{"compound": "catangasite (Ca3Ga3TaSi2O14)", "method": "r2SCAN", "k²_max (thickness-shear mode) [%]": 6.0, "highest e31,f of a substrate-clamped film [C/m²]": 1.41, "(e31,f²/ε)_max [GPa]": 10.9}